Simulation summary

aqueous hydrolysis of the silicon model compound Si(OH)3-SiH2F at the Si-Si bond, pure water, 3 explicit water molecules added, via the associative pathway; ωB97M-V/C-PCM//B3LYP-D4 (remark: this method missed its lab check); Gibbs energy of the reactant complex relative to the separated reactants (25 °C) 9.1 kJ/mol; Gibbs energy of the first transition state relative to the separated reactants (Si-O forms, 25 °C) 48.0 kJ/mol; Gibbs energy of the first intermediate relative to the separated reactants (adduct, 25 °C) 49.4 kJ/mol; Gibbs energy of the second transition state relative to the separated reactants (Si-Si breaks and H transfer, 25 °C) 104.0 kJ/mol; Gibbs energy of the second intermediate relative to the separated reactants (with the bond broken and a new group on the center, 25 °C) 70.4 kJ/mol; Gibbs energy of the third transition state relative to the separated reactants (3 H transfers, 25 °C) 72.3 kJ/mol
scission by aqueous HF2⁻ of the Ti–N bond in a TiF3-NH2 cluster modeling the oxidized surface of titanium nitride, pathway with the entering group first bound to the metal, at 1 M etchant with 3 more explicit waters; r2SCAN-D4/SMD//B3LYP-D4 (remark: this method missed its lab check; includes the metal's uptake of water; the metal may hold too few waters); Gibbs energy of the reactant complex relative to the separated reactants (25 °C) -107.4 kJ/mol; Gibbs energy of the first transition state relative to the separated reactants (Ti-F forms, 25 °C) -73.4 kJ/mol; Gibbs energy of the intermediate relative to the separated reactants (with the bond whole and a new group other than water on the metal, 25 °C) -131.1 kJ/mol; Gibbs energy of the second transition state relative to the separated reactants (Ti-N breaks, 25 °C) -84.8 kJ/mol; Gibbs energy of the product complex relative to the separated reactants (25 °C) -162.3 kJ/mol
OH⁻-mediated Y–O bond scission in the Y2O3 model cluster YCl2(H2O)-OY(OH)2(H2O) in water, extra explicit H2O: 3, etchant: 1 mol/L, reaction type: hydrolysis; ωB97M-V/C-PCM//B3LYP-D4 (remark: this method missed its lab check; includes the metal's uptake of water; the metal may hold too few waters; forms with a further bridge, which can be much lower, were left out); Gibbs energy of the reactant complex relative to the separated reactants (25 °C) -194.8 kJ/mol; Gibbs energy of the transition state relative to the separated reactants (Y-O breaks, 25 °C) -143.6 kJ/mol; Gibbs energy of the product complex relative to the separated reactants (25 °C) -173.8 kJ/mol
F⁻ cleavage of Si-C in SiF3-CH2OH(aq), a cluster model of a low-κ film as made or after plasma, 3 added explicit waters, c(etchant) = 1 mol/L, along the associative path; ωB97M-V/SMD//B3LYP-D4 (remark: this method missed its lab check); Gibbs energy of the reactant complex relative to the separated reactants (25 °C) 27.6 kJ/mol; Gibbs energy of the first intermediate relative to the separated reactants (adduct, 25 °C) -30.5 kJ/mol; Gibbs energy of the second transition state relative to the separated reactants (Si-O forms, 25 °C) -7.6 kJ/mol; Gibbs energy of the second intermediate relative to the separated reactants (adduct, 25 °C) -11.1 kJ/mol; Gibbs energy of the third transition state relative to the separated reactants (Si-C breaks and H transfer, 25 °C) 94.5 kJ/mol; Gibbs energy of the product complex relative to the separated reactants (25 °C) -136.2 kJ/mol
H3PO4-mediated Si–O bond scission in the SiO2 model cluster Si(OH)3-OSiH3 in water, 3 added explicit waters, c(etchant) = 1 mol/L, along the associative path; ωB97M-V/C-PCM//B3LYP-D4 (remark: this method missed its lab check); Gibbs energy of the reactant complex relative to the separated reactants (25 °C) 6.3 kJ/mol
the aqueous oxidation of the Si-H bond of Si(SiH3)2F-H (a cluster model of silicon) by H2O2 with HCl, 3 further explicit waters, etchant at 1 mol/L, its parts already together, multistep oxidation; DLPNO-CCSD(T)/CBS//B3LYP-D4 plus ωB97M-V/SMD solvation (remark: this method missed its lab check); Gibbs energy of the reactant complex relative to the separated reactants (25 °C) 15.0 kJ/mol; Gibbs energy of the intermediate relative to the separated reactants (adduct, 25 °C) 77.7 kJ/mol; Gibbs energy of the second transition state relative to the separated reactants (H-O forms, Si-H breaks and O-O breaks, 25 °C) 114.8 kJ/mol; Gibbs energy of the product complex relative to the separated reactants (25 °C) -439.2 kJ/mol
the aqueous cleavage of the Si-C bond of Si(OSiH3)2(OH)-CH3 (a cluster model of a low-k organosilicate) by F⁻ with NH4⁺, 3 further explicit waters, etchant at 1 mol/L, its parts already together, direct path with no adduct; LC-ωPBE-D3(BJ)/SMD//B3LYP-D4 (remark: this method missed its lab check); Gibbs energy of the reactant complex relative to the separated reactants (25 °C) 20.1 kJ/mol; Gibbs energy of the transition state relative to the separated reactants (Si-F forms, Si-C breaks and H transfer, 25 °C) 185.3 kJ/mol; Gibbs energy of the product complex relative to the separated reactants (25 °C) -53.2 kJ/mol